* AlSb(110) clean surface, neutral C atom on Sb's site, surface supercell of 1.61 nm²: r2SCAN+rVV10 q_Bader(C), first atomic layer -2.36 e, Bader charge of C in the first subsurface layer -2.94 e, C Bader charge, third atomic layer -2.89 e, net Bader charge of the carbon atom in the fourth atomic layer -2.89 e, Bader charge of the C atom in the sixth atomic layer -2.88 e